DFT results

MgAl2Se4 [I-4], Be on Al's site
functional: r2SCAN+rVV10, against HSE06's band edges
defect's donor level, below the conduction-band bottom: 3.07 eV

CuPbBr3 [Cmcm], H in an interstitial position (H_i)
functional: r2SCAN+rVV10, against HSE06's band edges
defect's donor level, below the conduction-band bottom: 1.54 eV
interstitial hydrogen's acceptor level above the valence-band top: 1.61 eV
defect's deepest level, from the nearer band edge: 1.14 eV

Cu2LiI3 [Cmc2_1], H in an interstitial position (H_i)
functional: r2SCAN+rVV10, against HSE06's band edges
defect's donor level, below the conduction-band bottom: 3.22 eV
interstitial hydrogen's acceptor level above the valence-band top: 1.17 eV
defect's deepest level, from the nearer band edge: 1.17 eV

Ca2AsI [R-3m], H in an interstitial position (H_i)
functional: r2SCAN+rVV10, against HSE06's band edges
defect's donor level, below the conduction-band bottom: 0.95 eV
defect's acceptor level, above the valence-band top: 1.24 eV
defect's deepest level, from the nearer band edge: 0.95 eV